DFT results

crystal  symmetry  case  functional  remark  substitution energy [eV]
MgCu2SnSe4  P-42m, No. 111  S substitutional on Se (SSe), substituted fraction x = 1/16  hybrid DFT (HSE06)  doubtful: it includes the strain energy of another functional's geometry  -0.14
YB4  P4/mbm  Cd substituting for Y, 1 in 8  BEEF-vdW  doubtful: it includes the strain energy of another functional's geometry  4.82
Cs2Ba3Cu2Sb2S10  P-1, No. 2  Te substitutional on S (TeS) (site 1 of 5), substituted fraction x = 1/20  MS-B86bl  doubtful: it includes the strain energy of another functional's geometry  0.53
Ba2YInSe5  P21, No. 4  Te substitutional on Se (TeSe) (next to 1 Y), substituted fraction x = 1/20  DFT (PBEsol)  -  0.84
tetragonal zircon BVO  I41/amd, No. 141  Ga substitutional on vanadium (Ga_{V}), substituted fraction x = 1/6  PET-OMAD-S (machine-learned potential)  -  5.94
Ta2MoSi2  P4/mbm, No. 127  Ge substitutional on Si (GeSi), substituted fraction x = 1/12  DFT-LDA  doubtful: it includes the strain energy of another functional's geometry  0.85
Heusler TiCu2Al  -  Fe substitutional on Ti (FeTi), substituted fraction x = 1/8  DFT-LDA  doubtful: it includes the strain energy of another functional's geometry  1.63
PdNiGe  P4/nmm  Mg substituting for Ni, 1 in 8  BEEF-vdW  doubtful: it includes the strain energy of another functional's geometry  1.30
full-Heusler MnCo2Sn  -  Ge substitutional on Co (GeCo), substituted fraction x = 1/16  r²SCAN+rVV10  -  1.44
Na2SnF6 (sodium hexafluorostannate)  P-31m, No. 162  O substitutional on F (OF), substituted fraction x = 1/36  SevenNet-l3i5 (machine-learned potential)  -  3.57
AgInSe2  R-3m  Cd substituting for Ag, 1 in 7  hybrid DFT (HSE06)  doubtful: it includes the strain energy of another functional's geometry  -0.98
zinc-blende InAs  F-43m  Hg substituting for In, 1 in 16  PET-OMat-S (machine-learned potential)  -  1.05